Calculated properties

KMn₄Ir₂As₂ (potassium manganese iridium arsenide) (P4/mmm, No. 123) / DFT (r2SCAN) / crystallographic density Dx: 7.93 g/cm^3 / formation energy ΔEcp relative to the most competing phases: 31 meV atom⁻¹ / crystal binding energy relative to isolated atoms: 4.27 eV/atom / D(EF): 0.23 per eV per atom